compound	system	functional	remark	initial-state oxygen 1s core-electron binding energy minus its mean value in the film without defects [eV]	ΔEB(O 1s, initial state) with respect to the same site in the defect-free cell [eV]
InGaZnO4 (amorphous)	O atom (neighbours Zn at 1.99 Å (which has 4 O), In at 2.15 Å (4 O), In at 2.18 Å (5 O), In at 2.34 Å (6 O); 1.94 Å from the defect) at an O vacancy (charge +2; the missing O was bonded to 2 In and 2 Zn; nearest metals Zn at 2.0 Å, In at 2.2 Å, In at 2.5 Å, Zn at 2.6 Å and Ga at 3.1 Å)	r2SCAN	not checked against measurements; a learned potential made the glass; includes a lasting rearrangement of the glass; without the cell's charged background, about 0.2 eV higher per unit of positive charge; with the core hole its sign may differ	0.63	1.14